Computed values

isolated slab with 12 metal-atom layers built from bulk P42/nmc HfO2 in the (100) orientation, indexed on a 3.6 × 3.6 × 5.2 Å cell, bare; one-shot HSE06 on r2SCAN+rVV10 orbitals and geometries (remark: not checked against measurements; it may have no barrier to the lower form; only metastable; the k-mesh can miss a band edge); ionization energy of the surface with the higher vacuum level 6.91 eV; ionisation potential referenced to the lower of the two faces' vacuum levels 5.94 eV; electron affinity χ on the side with the higher vacuum level 2.22 eV; EA (lower-vacuum-level face) 1.25 eV; calculated band-gap energy (counting any surface states) 4.69 eV
freestanding (100)-oriented monoclinic Hf0.5Zr0.5O2 (P21/c) thin film with a thickness of 3 cation layers, Hf and Zr in alternate planes, bare; r2SCAN+rVV10 (remark: the same calculation in HSE06 missed its lab check; it may have no barrier to the lower form; only metastable; the k-mesh can miss a band edge); bulk-referenced ionization potential on the side with the higher vacuum level 7.98 eV; ionisation potential from the bulk valence band maximum at the lower-vacuum-level face 6.83 eV
free-standing (001) slab of polar orthorhombic (Pca21) ZrO2 with 6 cation layers, polar axis c, with 3 H2O taken up on each face per 27 Å² cell, faces named by its polarization as cut; HSE06 on r2SCAN+rVV10 geometries (remark: not checked against measurements; the film left that phase as it relaxed, and what it became depends on the search; some molecules are loosely bound and turn easily; sensitive to the arrangement of H; the k-mesh can miss a band edge); ionization energy I at the face with positive polarization charge 6.78 eV; IP (P⁻ surface) 5.93 eV; electron affinity of the positive polar surface 1.67 eV; electron affinity (negative polarization face) 0.82 eV; calculated band-gap energy (counting any surface states) 5.11 eV
5-cation-layer free-standing (110) slab of α-PbO2-structured TiO2 (Pbcn), indexed on a 4.5 × 5.5 × 4.9 Å cell, bare; r2SCAN+rVV10 (remark: not checked against measurements; the k-mesh can miss a band edge); average ionization potential of the two surfaces 7.51 eV; χ (mean of both faces) 4.49 eV; calculated band-gap energy (counting any surface states) 3.02 eV
free-standing (100) slab of polar orthorhombic (Pca21) Hf0.5Zr0.5O2 with 6 cation layers, polar axis c, Hf and Zr in alternate planes, 1×2 cell, bare, doped with 2 Gd for Hf and 1 O vacancy per 51 Å² cell, dopants in the outermost cation layer at the face with the lower vacuum level before doping; r2SCAN+rVV10 (remark: not checked against measurements; the doped film is only metastable; the k-mesh can miss a band edge; 4f levels left out); ionisation energy (face with the higher vacuum level before doping) 7.59 eV; ionisation energy (face with the lower vacuum level before doping) 6.07 eV; electron affinity (face with the higher vacuum level before doping) 3.72 eV; electron affinity (face with the lower vacuum level before doping) 2.20 eV; calculated band-gap energy (counting any surface states) 3.87 eV
a free-standing (0001) film of 6 cation layers cut from layered hexagonal (P63/mmc) GaN, indexed on a 3.3 × 3.3 × 4.7 Å cell, bare; r2SCAN+rVV10 (remark: not checked against measurements; the k-mesh can miss a band edge); average ionization potential of the two surfaces 5.33 eV; χ (mean of both faces) 3.25 eV; calculated band-gap energy (counting any surface states) 2.09 eV